Calculations on EuB6 (space group Pm-3m) with r²SCAN+rVV10 yield a formation enthalpy of -0.56 eV/atom. With RPBE, we obtain for weissbergite (TlSbS2) a formation enthalpy of -0.36 eV/atom.